DFT results

1. adsorbate-free AlN(10-10), ordered monolayer of the amine C18H39N (R-NH2 → RNH2*, R = octadecyl), areal density 2.59 nm⁻², 2-molecule supercell: rev-vdW-DF2 (remark: protons moved, so the layer isn't quite the equation's product) number of gauche dihedrals in the tail chains 0 per cell, average number of bonds to the surface 1.5 per molecule, mean d(N_mol–Al_surf) 1.99 Å
2. an O vacancy holding one H in amorphous In-Si oxide (In:Si = 14:1), mean over sites, Fermi level at the conduction band minimum, against ½O2 and ½H2: r2SCAN meta-GGA (remark: a learned potential made the glass; not checked against measurements) defect formation energy, q = +1 2.66 eV
3. Ta2O5 in non-crystalline form, reaction Ta-O + HCl → Ta-Cl + H-O of one molecule with one Ta-O bond, attack on Ta bonded to 5 O, cleaving one typical 1.93 Å bond to O that bridges 2 Ta at 135°: PBE0-D3(BJ) on r2SCAN+rVV10 geometries (remark: a learned potential made the glass; the molecule falls apart with no barrier; the attacked bond doesn't fully break) theoretical product-state energy gap of the cell at the Gamma point 5.34 eV
4. a-SiOCN containing 11 at.% H (Si40O40N18C10H14 cell), reaction Si-C + H2S → Si-SH + H-C of one molecule with one Si-C bond, at one 1.88 Å bond picked as typical, with the attacked Si bonded to 2 O, 1 N and 1 C, and the leaving C to 4 Si at angles of 105°, 111° and 122° to the bond, in the product: r2SCAN+rVV10 (remark: the glass is a bond-switching model) distance between the attacked Si and the leaving C 2.85 Å, distance between the attacked Si and the S of the molecule 2.13 Å, S(molecule)–H(transferred) distance 2.78 Å, d(C_leaving–H_transferred) 1.09 Å